1. zinc-blende GeSi, substitutional tin impurity at the germanium site (Sn_Ge), ordered model, neutral, 1e20 defects/cm³, 300 K, relaxation-time approximation: PBEsol (partly with r2SCAN force constants) + T-matrix and Boltzmann transport (remark: the same calculation in r2SCAN missed its lab check; the real, disordered material conducts heat much less well) phonon frequency (below which 50% of the heat is carried) 1.6 THz, phonon mean free path (below which 50% of the heat is carried) 880 nm
2. gaseous LaCl2(NEtMe), name: dichloro(ethylmethylamido)lanthanum: ωB97M-V without VV10//ωB97X-D3(BJ) (remark: not checked against measurements) mean static electronic polarizability 18.1 Å³
3. the gas-phase reaction Al(CH3CH(CH2)CH3)2(EtCp) → Al(cyclo[C(CH2)CHCHCHCH])(CH3CH(CH2)CH3)2 + CH3: a collision-limit estimate on ωB97M-V//PBE0-D3(BJ) with Lindemann falloff (remark: not checked against measurements) log10 of an upper bound on the rate constant in s⁻¹ (300 °C, in 100 Pa of N2) -10.3
4. t-Hf0.5Zr0.5O2:La (P42/nmc) with 12.5% La on the cation sublattice and 3.12% charge-compensating V_O on the O sublattice, stress-free, one quasi-random Hf14Zr14La4O62 cell: r2SCAN+rVV10 (remark: the tetragonal cell is distorted, and is tetragonal only on average) volume per cation site 34.50 Å³
5. decomposition CH3CCH2* → CH3CCH* + H* over Al-terminated γ-TiAl(110): rev-vdW-DF2 (remark: not checked against measurements) reaction energy (each species adsorbed separately) -0.74 eV
6. beta-Ga2O3 in C2/m, Co on Ga's site, charge -1, spin 3/2, on the Ga site with 6 O at a mean 2.00 Å, about Cs symmetry, nucleus: Ga with 4 O at 1.81 to 1.87 Å, 3.34 Å from the atom with the most spin, mean of 2 alike: PBEsol on HSE06 geometries quadrupole coupling eQVzz/h of ⁶⁹Ga 18.9 MHz, net spin on the atom (in its Voronoi cell) 0.004 electrons
7. V2B3 in Cmcm: rev-vdW-DF2 shortest B-B distance 1.720 Å, shortest B-V distance 2.206 Å, shortest V-V distance 2.685 Å
8. amorphous organosilicate dielectric (SiCOH) with a CH2 bridge fraction of 0.25 (model composition Si32C16O48H32), reaction Si-O + HBr → Si-Br + H-O of one molecule with one Si-O bond, at one 1.64 Å bond picked for a low transition state, with the attacked Si bonded to 3 O and 1 C, and the leaving O to 2 Si at an angle of 135° to the bond: r2SCAN on r2SCAN+rVV10 geometries (remark: the same calculation in r2SCAN+rVV10 missed its lab check on reaction energies; the glass is a bond-switching model) reaction energy (from the free gas and the empty glass, negative if favourable) 0.64 eV